Computed values

Compound	Symmetry	System	Method	Result
HfZrCN	P3m1	+2.4% axial strain along [1-100] at fixed cross-section	r²SCAN	average nearest-neighbour interatomic distance 2.302 angstrom; shortest bond length from C to its first coordination sphere 2.294 angstrom; distance from C to its farthest first-shell neighbor 2.341 angstrom
Ta<sub>5</sub>Cr<sub>3</sub>Al<sub>2</sub>C<sub>6</sub> (tantalum chromium aluminum carbide)	P3m1	(0001)-plane biaxial strain: +3%, cell clamped out of plane	PBE	average nearest-neighbour interatomic distance 2.258 angstrom; shortest bond length from Cr to its first coordination sphere 2.116 angstrom; distance from Cr to its farthest first-shell neighbor 2.209 angstrom